formula & space group & system & functional & computed bandgap energy [eV] \\
\hline
(100)-oriented Cd2Zn3S3Se2 surface & Imm2, orthorhombic & t_film = 6.0 Å & DFT-HSE06 & 2.68 \\